Computed values

[GGA-PBEsol] rock-salt InP [#225], Ir dopant on an In site (Ir_{In}), 12.5% Ir: density of states within about 0.4 eV of the Fermi level = 0.577 states/eV per atom
[PET-OMat-S (machine-learned potential)] BaPtGa [#198]: shear modulus (Hill average) = 14.33 GPa, Young's modulus (Hill average) = 39.32 GPa, elastic constant C11 = 67.23 GPa, elastic constant C12 = 43.33 GPa, elastic constant C44 = 16.18 GPa, Poisson's ratio (Hill average) = 0.372
[GGA-PBEsol] Ag9In5 [#156], Cd dopant on an In site (Cd_{In}) (site 4 of 5), 6.67% Cd: density of states within about 0.4 eV of the Fermi level = 0.322 states/eV per atom
[HSE] TbPo [#225]: density of states within about 0.2 eV of the Fermi level = 0.575 states/eV per atom, spin polarisation near the Fermi level = 13.62 %, largest spin moment on one atom = 6.142 μB
[HSE06+D3(BJ)] Sb2AsS2 [#12], Cr dopant on a Sb site (Cr_{Sb}) (3-fold site), 1 in 12: theoretical widest gap near the Fermi level = 0.556 eV, theoretical gap between filled and empty levels = 0.556 eV, net spin moment of the cell = 3 μB, largest spin moment on one atom = 3.122 μB
[GGA-PBEsol] CaNi3O4 [Pm-3n], P substituting for O, 1 in 16 (remark: doubtful): substitution energy = 4.08 eV
[rMS-RPBEl] CoCrAs2 [Pmn21], (100) surface, 6.9 Å film: density of states within about 0.4 eV of the Fermi level = 0.490 states/eV per atom, spin polarisation near the Fermi level = 18.69 %, largest spin moment on one atom = 3.263 μB
[MACE-MPA-0 (machine-learned potential)] Ti5Mn4Co [#123], neutral Ti vacancy defect (Vac_{Ti}) (site 2 of 3), 40-atom cell, from the pure elements: formation energy = 3.70 eV
[GGA-PBEsol] černýite (Cu2CdSnS4), Te dopant on a Cu site (Te_{Cu}), 1 in 8 (remark: doubtful): net spin moment of the cell = 0.396 μB, largest spin moment on one atom = 0.081 μB
[BEEF-vdW] WSi5C6 [Pmm2], neutral C vacancy (site 2 of 4), 48-atom cell, from the pure elements (remark: doubtful: it includes the strain energy of another functional's geometry): formation energy = 3.77 eV
[r²SCAN] Rb2MnF5 [#123], Pb dopant on a Mn site (Pb_{Mn}), 1 in 4: net spin moment of the cell = 3 μB, largest spin moment on one atom = 3.416 μB
[GGA-PBEsol] Ca3Ni2Sn4 [#12], Sb dopant on a Sn site (Sb_{Sn}) (9-fold site), 1 in 16: density of states within about 0.4 eV of the Fermi level = 0.596 states/eV per atom
[PET-OMAD-S (machine-learned potential)] Y3Ru3Ga8 [#12], neutral Ga on the Ru site (Ga_{Ru}) (6-fold site), 28-atom cell, from the pure elements: formation energy = 0.02 eV
[HSE] Zr5C4N [#12], Ge dopant on a C site (Ge_{C}) (site 2 of 2), 1 in 12: density of states within about 0.4 eV of the Fermi level = 0.149 states/eV per atom
[r2SCAN+SOC] Pt2AgTe3 [#164], neutral Te self-interstitial (Te_{i}), 36-atom cell (remark: doubtful: a label or description may not fit the structure that was computed): density of states within about 0.4 eV of the Fermi level = 0.266 states/eV per atom
[HSE] CoPd [#156] (remark: doubtful: the run may have ended in a false, metastable or unconverged electronic or spin state): density of states within about 0.4 eV of the Fermi level = 0.441 states/eV per atom, spin polarisation near the Fermi level = -41.24 %, largest spin moment on one atom = 2.351 μB; vs observed: CoPd (phase not stated): ordered moment = 2 μB (for Co, neutron diffraction)